Calculated properties

Calculations on a neutral Au vacancy (next to 3 Au, 3 Ga, 3 In and 1 Sn) in Au3InGaSn [P21/m] (24-atom cell) with r2SCAN yield an average outward breathing displacement of the defect's nearest neighbours of -0.054 angstrom and a largest displacement magnitude among host-lattice atoms of 0.221 angstrom.
Calculations on a neutral In-on-Bi antisite defect in BiIn [I4/m] (24-site supercell) with r2SCAN yield an average outward breathing displacement of the defect's nearest neighbours of -0.034 angstrom and a largest displacement magnitude among host-lattice atoms of 0.139 angstrom.
With r2SCAN, we obtain for a neutral Mg-on-Sn antisite defect (5-fold site) in BiSn3Mg4Sr2 [P-4m2] (30-site supercell) an average outward breathing displacement of the defect's nearest neighbours of 0.041 angstrom and a largest displacement magnitude among host-lattice atoms of 0.083 angstrom.
With r2SCAN+D3(BJ), we obtain for a neutral Se vacancy (site 5 of 10) in Pt3SnZrSe10 [P3m1] (45-site supercell) an average outward breathing displacement of the defect's nearest neighbours of 0.047 angstrom and a largest displacement magnitude among host-lattice atoms of 0.567 angstrom.
With r2SCAN, we obtain for a neutral Ge vacancy in CrGeO4 [I41md] (36-site supercell) an average outward breathing displacement of the defect's nearest neighbours of 0.131 angstrom and a largest displacement magnitude among host-lattice atoms of 0.219 angstrom.
Calculations on a neutral Cu vacancy (14-fold site) in Ga2Cu2NiPdZr2 [P-4m2] (32-site supercell) with r2SCAN yield an average outward breathing displacement of the defect's nearest neighbours of -0.027 angstrom and a largest displacement magnitude among host-lattice atoms of 0.168 angstrom.
Calculations on a neutral Ga vacancy (site 3 of 8) in Ga8TeSe5S2 [P1] (32-atom cell) with r2SCAN+D3(BJ) yield an average outward breathing displacement of the defect's nearest neighbours of -0.228 angstrom and a largest displacement magnitude among host-lattice atoms of 1.354 angstrom.
Calculations on a neutral Sr-on-Sb antisite defect in PdSrSb [P63/mmc] (24-site supercell) with r2SCAN yield an average outward breathing displacement of the defect's nearest neighbours of 0.163 angstrom and a largest displacement magnitude among host-lattice atoms of 0.207 angstrom.
With r2SCAN, we obtain for a neutral Ti vacancy (site 2 of 3) in HfTi3VN5 [Cm] (30-atom cell) an average outward breathing displacement of the defect's nearest neighbours of 0.083 angstrom and a largest displacement magnitude among host-lattice atoms of 0.134 angstrom.
Calculations on a neutral Al-on-Pt antisite defect in AlCuPtTi [F-43m] (32-site supercell) with r2SCAN yield an average outward breathing displacement of the defect's nearest neighbours of 0.051 angstrom and a largest displacement magnitude among host-lattice atoms of 0.134 angstrom.
With r2SCAN, we obtain for a neutral Al vacancy (11-fold site) in Al4CoIr2 [R-3m] (28-site supercell) an average outward breathing displacement of the defect's nearest neighbours of -0.009 angstrom and a largest displacement magnitude among host-lattice atoms of 0.094 angstrom.
With PBEsol, we obtain for a neutral Bi vacancy in BiAuSrSe3 [P21/m] (24-site supercell) an average outward breathing displacement of the defect's nearest neighbours of 0.011 angstrom and a largest displacement magnitude among host-lattice atoms of 0.516 angstrom.
Calculations on a neutral Cu-on-Au antisite (next to 1 Cu, 1 Ni and 6 Sn) in Ni2Au3CuSn6 [P-3m1] (36-atom cell) with r2SCAN yield an average outward breathing displacement of the defect's nearest neighbours of -0.077 angstrom and a largest displacement magnitude among host-lattice atoms of 0.088 angstrom.
With PBEsol, we obtain for a neutral Te-on-Li antisite defect in NbLiTe2 [P63/mmc] (32-site supercell) an average outward breathing displacement of the defect's nearest neighbours of 0.213 angstrom and a largest displacement magnitude among host-lattice atoms of 0.220 angstrom.
Calculations on a neutral Al vacancy (site 3 of 4) in Al4In2AsSb5 [P1] (24-site supercell) with r2SCAN yield an average outward breathing displacement of the defect's nearest neighbours of -0.206 angstrom and a largest displacement magnitude among host-lattice atoms of 0.314 angstrom.
Calculations on a neutral Mn vacancy in NiFe2Mn [P3m1] (36-site supercell) with r2SCAN (remark: doubtful: the cells may differ in a second way, such as a distortion that only some of them made, so their differences needn't come from the stated change) yield an average outward breathing displacement of the defect's nearest neighbours of -0.017 angstrom and a largest displacement magnitude among host-lattice atoms of 0.119 angstrom.